Calculated properties

Q: What does HSE06-D3(BJ)//r2SCAN+rVV10 give for an inhibitor layer of bis(dimethylamino)dimethylsilane (bound by SiMe2(NMe2)2 + H* → SiC4H12N* + C2H7N) on amorphous Al2O3 with 7.2 OH per nm² (1.11 nm² cell) (remark: r2SCAN+rVV10 missed its lab check on layers' densities and losses; one patch of a glass that a learned potential made; the full layer is bonded otherwise than a lone molecule; the slab has a lower form)?
A: The ΔE_rxn per added molecule, 0.9 → 1.8 nm⁻² is -1.36 eV and the ΔE_rxn per added molecule, 1.8 → 2.7 nm⁻² is -0.56 eV.

Q: What does optB88-vdW on rev-vdW-DF2 geometries give for an ordered monolayer of the phosphonic acid C12H24F3O3P (R-PO(OH)2 → RPO3H* + ½ H2, R = 12,12,12-trifluorododecyl) on clean Mo(110) (remark: not checked against measurements; a small difference, which magnifies errors)?
A: The incremental reaction energy per added molecule (3.58 → 4.09 nm⁻², negative if exothermic) is -4.4 eV and the incremental reaction energy per added molecule (4.09 → 4.77 nm⁻², negative if exothermic) is -5.0 eV.

Q: What does ωB97M-V//r2SCAN+rVV10 give for an inhibitor layer of aniline (bound by aniline + Cl* → C6H6N* + HCl) on (101) surface of α-cristobalite SiO2 with an areal chlorine density of 4.9 nm⁻² (simulation cell cross-section 1.63 nm²) (remark: r2SCAN+rVV10 missed its lab check on layers' densities and losses; this layer may not form)?
A: The ΔE_rxn per added molecule, 0 → 0.6 nm⁻² is 0.02 eV, the ΔE_rxn per added molecule, 0.6 → 1.2 nm⁻² is -0.10 eV, the ΔE_rxn per added molecule, 1.2 → 1.8 nm⁻² is -0.17 eV, the ΔE_rxn per added molecule, 1.8 → 2.5 nm⁻² is -0.18 eV, the ΔE_rxn per added molecule, 2.5 → 3.1 nm⁻² is 0.02 eV and the ΔE_rxn per added molecule, 3.1 → 3.7 nm⁻² is -0.34 eV.

Task: estimate the r2SCAN+rVV10 result for an inhibitor layer of 1,2-ethanedithiol (bound by ethanedithiol + OH* → C2H5S2* + H2O) on amorphous HfO2 with 6.7 OH per nm² (1.19 nm² cell) (remark: this method missed its lab check on layers' densities and losses; one patch of a glass that a learned potential made).
Answer: ΔE_rxn per added molecule, 0 → 0.8 nm⁻² -0.24 eV, ΔE_rxn per added molecule, 0.8 → 1.7 nm⁻² -0.16 eV and ΔE_rxn per added molecule, 1.7 → 2.5 nm⁻² -0.53 eV

Q: What does optB88-vdW on rev-vdW-DF2 geometries give for an ordered monolayer of the phosphonic acid C6H7O3P (R-PO(OH)2 → RPO3H* + ½ H2, R = phenyl) on clean Cu(111) (remark: not checked against measurements; a small difference, which magnifies errors)?
A: The incremental reaction energy per added molecule (3.64 → 4.55 nm⁻², negative if exothermic) is -2.1 eV and the incremental reaction energy per added molecule (4.55 → 5.21 nm⁻², negative if exothermic) is 1.7 eV.

Task: estimate the r2SCAN+rVV10 result for an inhibitor layer of 1,3-dimethylimidazol-2-ylidene (bound by IMe → C5H7N2* + ½ H2) on clean W(110) (simulation cell cross-section 1.48 nm²) (remark: this method missed its lab check on layers' densities and losses).
Answer: ΔE_rxn per added molecule, 0 → 0.7 nm⁻² -3.41 eV, ΔE_rxn per added molecule, 0.7 → 1.3 nm⁻² -3.46 eV, ΔE_rxn per added molecule, 1.3 → 2 nm⁻² -2.47 eV and ΔE_rxn per added molecule, 2 → 2.7 nm⁻² -1.42 eV

Task: estimate the rev-vdW-DF2 result for an ordered monolayer of the amine C6H7N (R-NH2 → RNH2*, R = phenyl) on bare Ru(0001) (remark: not checked against measurements; a small difference, which magnifies errors; at one density or more, not every molecule is bonded to the surface).
Answer: incremental reaction energy per added molecule (3.97 → 4.54 nm⁻², negative if exothermic) 0.3 eV

Task: estimate the optB88-vdW//r2SCAN+rVV10 result for an inhibitor layer of thiophene (bound by thiophene → C4H3S* + ½ H2) on clean TiN(100) surface (simulation cell cross-section 1.78 nm²) (remark: r2SCAN+rVV10 missed its lab check on layers' densities and losses; its electronic state is in doubt; this layer may not form).
Answer: ΔE_rxn per added molecule, 3.4 → 3.9 nm⁻² -0.40 eV and ΔE_rxn per added molecule, 3.9 → 4.5 nm⁻² 0.15 eV

Q: What does r2SCAN+rVV10 give for an inhibitor layer of chlorotrimethylsilane (bound by SiMe3Cl + H* → SiC3H9* + HCl) on amorphous Si3N4 with 4.3 NH2 and 4.3 NH per nm² (1.16 nm² cell) (remark: this method missed its lab check on layers' densities and losses; one patch of a glass that a learned potential made; the slab has a lower form; this layer may not form)?
A: The ΔE_rxn per added molecule, 0 → 0.9 nm⁻² is 0.16 eV and the ΔE_rxn per added molecule, 0.9 → 1.7 nm⁻² is 0.16 eV.